DFT results

crystal & space group & system & functional & remark & result \\
\hline
monoclinic ordered Hg₀.₅Zn₀.₅S & Cm, no. 8 & H interstitial & DFT-HSE06 & - & transition level above valence band (+1/0) 1.52 eV; transition level below conduction band (+1/0) 0.00 eV \\
orthorhombic Ta₃N₅ (tantalum(V) nitride) & Cmcm, no. 63 & Zr on the Ta site, on the 4c site with fractional coordinates (0, 0.2, 0.25) & DFT-HSE06 & - & transition level above valence band (+3/-1) 0.78 eV; transition level below conduction band (+3/-1) 1.46 eV \\
orthorhombic MgCuP & Pnma, no. 62 & Mg vacancy & r2SCAN with HSE06 band edges & - & transition level above valence band (0/-1) 0.01 eV; transition level below conduction band (0/-1) 0.48 eV; transition level above valence band (-1/-2) 0.05 eV; transition level below conduction band (-1/-2) 0.45 eV \\
α-alumina & - & N on the O site complexed with Mg on the Al site & DFT-HSE06 & Mg_Al–N_O(-2) is lower with its parts further apart & transition level above valence band (-1/-2) 3.97 eV; transition level below conduction band (-1/-2) 4.14 eV \\
cristobalite-like germanium diselenide & I4̄2d, no. 122 & As on the Se site & r2SCAN+rVV10 with HSE06 band edges & - & transition level above valence band (+1/0) 0.34 eV; transition level below conduction band (+1/0) 2.03 eV; transition level above valence band (0/-1) 1.25 eV; transition level below conduction band (0/-1) 1.12 eV \\
tetragonal ordered Mg₀.₂Cd₀.₈S & I4̄, no. 82 & Li on the Mg site & DFT-HSE06 & - & transition level above valence band (+1/-1) 0.58 eV; transition level below conduction band (+1/-1) 2.00 eV \\
Hg2P2Se6 & C2/c & interstitial H & DFT-HSE06 & - & transition level above valence band (+1/-1) 1.40 eV; transition level below conduction band (+1/-1) 0.50 eV \\
monoclinic barium orthotitanate & - & O interstitial & DFT-HSE06 & - & transition level above valence band (+2/+1) 0.56 eV; transition level below conduction band (+2/+1) 5.20 eV; transition level above valence band (+1/0) 0.67 eV; transition level below conduction band (+1/0) 5.10 eV; transition level above valence band (0/-2) 2.62 eV; transition level below conduction band (0/-2) 3.15 eV \\
NaAgZnF4 & Imma & Al on Zn's site & r2SCAN with HSE06 band edges & further charges may be stable & transition level above valence band (+1/-1) 3.53 eV; transition level below conduction band (+1/-1) 0.24 eV \\
monoclinic ScVTe₂O₈ & P2₁/c, no. 14 & Zr on the Sc site & r2SCAN+rVV10 with HSE06 band edges & further charges may be stable & transition level above valence band (+1/0) 3.19 eV; transition level below conduction band (+1/0) 0.80 eV \\
Ruddlesden-Popper barium orthostannate & I4/mmm, no. 139 & O vacancy, 4e site (0, 0, 0.16) & DFT-HSE06 & further charges may be stable & transition level above valence band (+2/+1) 2.61 eV; transition level below conduction band (+2/+1) 1.76 eV; transition level above valence band (+1/0) 2.79 eV; transition level below conduction band (+1/0) 1.58 eV \\
Nd10S19 & P42/n & interstitial H & DFT-HSE06 & further charges may be stable; 4f levels left out & transition level above valence band (+1/-1) 1.12 eV; transition level below conduction band (+1/-1) 0.07 eV \\
monoclinic GaAl₂As₃ & Cc, no. 9 & Al vacancy, Wyckoff site 4a, x = 0.5, y = 0.08, z = 0.5 & DFT-HSE06 & further charges may be stable & transition level above valence band (+1/-1) 0.70 eV; transition level below conduction band (+1/-1) 1.38 eV; transition level above valence band (-1/-2) 0.98 eV; transition level below conduction band (-1/-2) 1.10 eV; transition level above valence band (-2/-3) 1.29 eV; transition level below conduction band (-2/-3) 0.79 eV \\
cubic scandium oxide & - & Zr on the Sc site complexed with N on the O site & DFT-r2SCAN & - & transition level above valence band (+3/+2) 0.65 eV; transition level above valence band (+2/+1) 0.65 eV; transition level above valence band (+1/0) 0.94 eV; transition level above valence band (0/-2) 4.64 eV \\
orthorhombic ordered Sr₀.₅Ca₁.₅Ge & Pmc2₁, no. 26 & Ho on the Ca site, Wyckoff site 2a, x = 0, y = 0.33, z = 0.37 & DFT-HSE06 & 4f levels left out & transition level above valence band (+1/0) 0.82 eV; transition level below conduction band (+1/0) 0.00 eV \\
antipolar orthorhombic zirconia & - & Sc on the Zr site & r2SCAN with HSE06 band edges & further charges may be stable & transition level above valence band (+1/-1) 1.01 eV; transition level below conduction band (+1/-1) 4.37 eV \\